gaseous HfCl4(NCMe)⁻, doublet, rearranged, anion of: (acetonitrile)tetrachlorohafnium by ωB97X-D3(BJ) => charge on the Hf atom from Hirshfeld population analysis (HPA) 0.51 e, least positive chlorine partial atomic charge (Hirshfeld) -0.34 e, maximum Cl partial atomic charge (Hirshfeld) -0.28 e, Hirshfeld spin population on the Hf atom 0.24, minimum Hirshfeld atomic spin population ρ_s(Cl) 0.01, highest Hirshfeld spin population among the chlorine atoms 0.03
gaseous Hf(GeH3)(NMe2)3⁻, doublet, anion of: tris(dimethylamido)(germyl)hafnium by ωB97X-D3(BJ) (remark: the ion is at best metastable) => charge on the Hf atom from Hirshfeld population analysis (HPA) 0.44 e, Hirshfeld charge on the germyl ligand -0.49 e, lowest Hirshfeld group charge among the N(CH3)2 ligands -0.37 e, most positive Hirshfeld fragment charge of a dimethylamido (NMe2) ligand -0.29 e, Hirshfeld spin population on the Hf atom 0.67, Hirshfeld spin population on the germyl ligand 0.13